Task: estimate the r2SCAN+rVV10//rev-vdW-DF2 result for the reaction WCp2* + O* → W(cyclo[CCHCHCHCH])(Cp)* + OH* on W(110) (remark: the same calculation in rev-vdW-DF2 missed its lab check).
Answer: activation barrier with respect to the separately adsorbed reactants 1.86 eV

Q: What does RPBE//rev-vdW-DF2 give for the CH3C(C)CHC(CH3)CHO + O → CH3C(C)CC(CH3)CHO + OH reaction with all species adsorbed on Ru(10-11)?
A: The activation barrier with respect to the separately adsorbed reactants is 1.74 eV.

Task: estimate the r2SCAN+rVV10//rev-vdW-DF2 result for the Langmuir–Hinshelwood reaction between Al(CH3CH(CH2)CH3)2* and RhF6* yielding Al(CH3CH(CH2)CH3)2F* and RhF5* on the Al/Rh-terminated RhAl(110) slab (remark: the same calculation in rev-vdW-DF2 missed its lab check; a lower minimum lies just before the saddle; further bonds break past the saddle; the top lies below the separated reactants or products).
Answer: activation barrier with respect to the separately adsorbed reactants -1.28 eV

Q: What does r2SCAN+rVV10//rev-vdW-DF2 give for NH3* + I* → NH2* + HI* on Si-terminated NbSi2(10-12) (remark: the same calculation in rev-vdW-DF2 missed its lab check)?
A: The activation barrier with respect to the separately adsorbed reactants is 1.39 eV.

Q: What does optB88-vdW//rev-vdW-DF2 give for the reaction Co(Cp)* + O* → Co* + cyclo[CH(O)CHCHCHCH]* on Co(0001) (remark: the same calculation in rev-vdW-DF2 missed its lab check; the saddle is only one stage's, and another may be higher; a lower path, on which other bonds change too, may exist; DFT didn't follow the whole path)?
A: The activation barrier with respect to the separately adsorbed reactants is 2.41 eV.

Task: estimate the optB88-vdW//rev-vdW-DF2 result for the reaction NH3* + Cl* → NH2* + HCl* on Mo(110) precovered with 5.3 Cl per nm² (1.12 nm² cell) (remark: the same calculation in rev-vdW-DF2 missed its lab check on clean surfaces' barriers; the layer rearranges into a higher form than its reference, and a lower one may exist; a lower minimum lies just before the saddle).
Answer: activation barrier with respect to the separately adsorbed reactants 1.58 eV

Task: estimate the optB88-vdW//rev-vdW-DF2 result for the reaction Ir(acac)(CO)2* + O* → Ir(acac)(CO)* + CO2* on Ir(111) precovered with 5.0 O per nm² (1.61 nm² cell, acac: acetylacetonate) (remark: the same calculation in rev-vdW-DF2 missed its lab check on clean surfaces' barriers; the barrier may be too high, as the path starts above the reactants' lowest state; the barrier may be too low, as DFT didn't follow the whole path; DFT didn't follow the whole path).
Answer: activation barrier with respect to the separately adsorbed reactants 1.78 eV

Q: What does optB88-vdW//rev-vdW-DF2 give for the reaction TaBr5* + H* → TaBr4* + HBr* on Si-terminated TaSi2(10-12) (remark: the same calculation in rev-vdW-DF2 missed its lab check; the barrier may be far too high, as the path may not begin at the reactant's lowest pose)?
A: The activation barrier with respect to the separately adsorbed reactants is 1.22 eV.

Q: What does r2SCAN+rVV10//rev-vdW-DF2 give for the reaction H2* + O* → OH* + H* on Al-terminated RuAl(100) (remark: the same calculation in rev-vdW-DF2 missed its lab check)?
A: The activation barrier with respect to the separately adsorbed reactants is 0.17 eV.

Task: estimate the rev-vdW-DF2 result for the reaction Mo(NH2)F2* + H* → Mo(NH2)F* + HF* on Mo/N-terminated β-Mo2N(001) (remark: this method missed its lab check).
Answer: activation barrier with respect to the separately adsorbed reactants 1.64 eV

Q: What does optB88-vdW//rev-vdW-DF2 give for the reaction TiI4* + SiH3* → TiI3* + SiH3I* on Si-terminated C54-TiSi2(111) (remark: the same calculation in rev-vdW-DF2 missed its lab check)?
A: The activation barrier with respect to the separately adsorbed reactants is 0.44 eV.

Task: estimate the rev-vdW-DF2 result for the reaction Rh(chd)* + O* → Rh* + cyclo[CH(O)CHCH2CH2CHCH]* on Rh(211) (chd: 1,3-cyclohexadiene) (remark: this method missed its lab check; the barrier may be too low, as DFT didn't follow the whole path).
Answer: activation barrier with respect to the separately adsorbed reactants 2.63 eV

Task: estimate the rev-vdW-DF2 result for the surface step Al(C2H5)2* + NiCl2* → Al(C2H5)2Cl* + NiCl* on the Al/Ni-terminated (110) face of NiAl (remark: this method missed its lab check; the saddle is only one stage's, and another may be higher; DFT didn't follow the whole path).
Answer: activation barrier with respect to the separately adsorbed reactants 0.26 eV

Q: What does r2SCAN+rVV10//rev-vdW-DF2 give for AlI + H → Al + HI (all species adsorbed on Al-terminated Al3Ta(110)) (remark: the same calculation in rev-vdW-DF2 missed its lab check; the surface itself rearranges; probably too high; only an estimate, as no saddle converged; the top lies below the separated reactants or products)?
A: The activation barrier with respect to the separately adsorbed reactants is 1.12 eV.

Task: estimate the rev-vdW-DF2 result for the surface step Al(C2H5)3* + IrF6* → Al(C2H5)3F* + IrF5* on the Al/Ir-terminated (110) face of IrAl (remark: this method missed its lab check; a bond is so stretched that an adsorbate may be little more than its pieces; the surface itself rearranges; the barrier may be far too high, as the path may not begin at the reactant's lowest pose; only an estimate, as no saddle converged).
Answer: activation barrier with respect to the separately adsorbed reactants 0.76 eV

Task: estimate the optB88-vdW//rev-vdW-DF2 result for the reaction CH3CNCH3* + O* → CH3NCCH2* + OH* on Cu(111) (remark: the same calculation in rev-vdW-DF2 missed its lab check).
Answer: activation barrier with respect to the separately adsorbed reactants 0.72 eV

Task: estimate the optB88-vdW//rev-vdW-DF2 result for the reaction of adsorbed Ta(CH3O)2 with adsorbed H to form adsorbed Ta(CH3O) and CH3OH on the N-terminated (10-11) surface of ε-TaN (remark: the same calculation in rev-vdW-DF2 missed its lab check; the saddle is only one stage's, and another may be higher; DFT didn't follow the whole path).
Answer: activation barrier with respect to the separately adsorbed reactants 2.84 eV

Task: estimate the RPBE//rev-vdW-DF2 result for the reaction CH3C(O)O* + O* → CH2C(O)O* + OH* on Ni(111) (remark: the barrier may be too low, as DFT didn't follow the whole path).
Answer: activation barrier with respect to the separately adsorbed reactants 1.77 eV

Q: What does RPBE//rev-vdW-DF2 give for the reaction CoCp2* + H* → Co(Cp)* + CpH* on Al/Co-terminated CoAl(110) (remark: the program warned about an electronic state; the path may rise further; a lower path, on which other bonds change too, may exist; only an estimate, as no saddle converged)?
A: The activation barrier with respect to the separately adsorbed reactants is 1.31 eV.

Q: What does rev-vdW-DF2 give for the elementary step MoO2Br2(ads) + Si(ads) → MoO2Br(ads) + SiBr(ads) on tetragonal MoSi2(112) with Si termination (remark: this method missed its lab check)?
A: The activation barrier with respect to the separately adsorbed reactants is 0.98 eV.